Computed values

The (101) surface of ThNi2Si2 (I4/mmm) (ending in Si over Ni) was studied in r²SCAN, where its E_vac − E_F equals 4.75 eV.

Gd5La3O12(011) surface (I212121) (GdO2-terminated, with O and 2 La beneath, from the bulk band edges) was studied in HSE, where its electron affinity χ equals 0.14 eV.

A zinc-on-tin antisite defect in SnZnAg2Te4 (I-4) (in the growth regime where the defect forms most readily) was studied in r2SCAN+rVV10 with HSE06 band edges (remark: further charges may be stable), where its formation energy at the VBM for charge state 0 equals 1.32 eV, its formation energy at the VBM for charge state -1 equals 1.35 eV and its formation energy at the VBM for charge state -2 equals 1.64 eV.

Y5Ge3C(10-10) surface (P63/mcm) (Ge-terminated, with Y beneath) was studied in r²SCAN, where its half the trace of the surface stress tensor (tensile positive) equals 0.3 N/m.

Within r²SCAN, the (100) surface of A15 Nb3Al (Pm-3n) (ending in Nb over Nb2Al) is found to have an E_vac − E_F of 3.69 eV.

AlBiS2(20-1) surface (C2/c) (terminated by half a layer of Bi, with S beneath) was studied in r²SCAN, where its mean surface excess energy per unit area equals 0.39 J/m2 and its directionally averaged mean tensile surface stress f equals 1.2 N/m.

Zn2La2O5(100) surface (Pnma) (terminated by 2 O, with O beneath) was studied in r²SCAN, where its surface formation energy equals 0.86 J/m2.

Within HSE, the zinc–vacancy pair moving on the lanthanum sublattice in La2O3 (P-3m1) (hexagonal, q=-4) (remark: The guest and the vacancy have formal charges of one sign, so they may repel, and be kept together only by the definition) is found to have a migration barrier in the (0 0 1) plane of 1.35 eV and a max. E_TS over solute jumps of 0.57 eV.